{"compound": "Ge₄Se₃S", "space_group": "Pmn2₁, no. 31", "method": "DFT (r2SCAN)", "remark": "has imaginary modes; without LO-TO splitting", "ω_max(Γ) [cm⁻¹]": 240}
{"compound": "Sr3W2O9", "space_group": "R-3c", "method": "DFT (r2SCAN)", "remark": "has imaginary modes; without LO-TO splitting", "ω_max(Γ) [cm⁻¹]": 881}
{"compound": "AgCdInS₃", "space_group": "Cm, no. 8", "method": "r²SCAN+rVV10", "remark": "without LO-TO splitting", "ω_max(Γ) [cm⁻¹]": 340}
{"compound": "Ho₂ZnS₄", "space_group": "Pnma, no. 62", "method": "DFT (r2SCAN)", "remark": "without LO-TO splitting", "ω_max(Γ) [cm⁻¹]": 369}